Task: estimate the PBE+rVV10L result for the (112̄0) Si₂CGe surface [R3m] (10.0 Å thick layer) (remark: doubtful: it includes the strain energy of another functional's geometry).
Answer: surface energy 0.50 J/m2

Task: estimate the PBE result for a neutral Ti-on-Mo antisite in TiMoC [P3m1] (27-atom cell).
Answer: mean outward shift of the defect site's first shell of neighbours 0.008 Å and largest shift of a host atom 0.019 Å

Q: What does LDA give for fluorine at the oxygen position (3-fold site) in ZrGeO₄ [F222] ((110) biaxial strain ε∥ = +1.5% (ordered-cell indexing), 1 of 20 sublattice sites)?
A: The substitution energy is 0.67 eV.

Q: What does r²SCAN+D3(BJ) give for a sheet of Sb4SeTe5 [C2/m] (1 layer)?
A: The mean distance to the nearest neighbour is 2.992 Å, the height between the outermost atoms is 7.386 Å, the lattice constant a is 4.219 Å and the lattice constant b is 7.303 Å.

Task: estimate the PBEsol result for yttrium nickel boride (YNi₄B) [P6/mmm].
Answer: volume 12.0 Å³/atom

Task: estimate the PET-OMat-S (machine-learned potential) result for nickel tin antimonide (Ni₃Sn₂Sb₂) [C2/m].
Answer: volume 18.4 Å³/atom

Q: What does PET-OMat-S (machine-learned potential) give for a neutral Ga-on-Sb antisite in zinc-blende GaSb [F-43m] (32-atom cell, Sb-rich)?
A: The formation energy is 1.21 eV.

Task: estimate the PET-OMat-S (machine-learned potential) result for indium at the germanium position in ordered Ge₀.₅Si₀.₅C [P4̄m2] (sublattice concentration 1/8).
Answer: substitution energy 2.42 eV

Task: estimate the PBEsol result for a neutral vacancy on the silicon sublattice (site 2 of 5) in GeSi₅C₅Sn [Cm] (supercell of 36 atoms) (remark: doubtful).
Answer: density of states within about 0.4 eV of the Fermi level 0.200 states/eV per atom

Q: What does revPBE give for an isolated sheet of ordered PbTe₀.₅Se₀.₅ (remark: doubtful: it includes the strain energy of another functional's geometry)?
A: The energy of mixing from PbSe and PbTe as such sheets is 18.58 meV/atom.

Task: estimate the RPBE result for aluminum at the silicon position in gamma-Mg₂SiO₄ (sublattice concentration 1/8).
Answer: net spin moment of the cell 1 μB and largest spin moment on one atom 0.078 μB

Task: estimate the SevenNet-l3i5 (machine-learned potential) result for ordered NiGe₀.₅Si₀.₅ [Pmn2₁].
Answer: formation energy -0.41 eV/atom